- CuMgSb [No. 36], neutral magnesium-on-copper antisite (MgCu), 24-atom cell: r2SCAN meta-GGA density of electronic states g(E) within roughly 0.4 eV on either side of the Fermi level 0.177 states/eV per atom
- TaTe5 [No. 63]: r2SCAN+D3(BJ) density of electronic states g(E) within roughly 0.4 eV on either side of the Fermi level 0.447 states/eV per atom
- CoPS [Pmn21], neutral P vacancy, 24-atom cell: HSE06 hybrid DFT computed maximum gap around the Fermi energy 0.272 eV, computed energy gap between occupied and unoccupied states 0.000 eV [observed: undoped CoPS (pyrite-type derivative, tetragonal): band gap = 0.4 eV (298 K)]
- AsTiZr, thin film exposing the (100) face, about 8 Å thick, with Ta for the outermost Ti: r2SCAN meta-GGA density of electronic states g(E) within roughly 0.2 eV on either side of the Fermi level 0.727 states/eV per atom